DFT results

| Compound | Case | Theory | e²qQ/h for ⁶⁹Ga [MHz] | EFG asymmetry (Vxx − Vyy)/Vzz | N↑ − N↓ in the atom's Voronoi cell [electrons] | Local s-channel spin population (PAW-sphere projection) [electrons] | l = 1 component of the spin population in the atom's PAW sphere [electrons] | Nd↑ − Nd↓ in the atom's PAW sphere [electrons] |
|---|---|---|---|---|---|---|---|---|
| wurtzite gallium mononitride | pair made of a silicon-on-gallium substitution and a lithium-on-gallium substitution, charge +1, spin 1, about C1 symmetry, nucleus: Ga with 4 N at 1.92 to 1.98 Å, 1.94 Å from the atom with the most spin | HSE | -14.9 | 0.62 | -0.006 | -0.006 | -0.010 | 0.009 |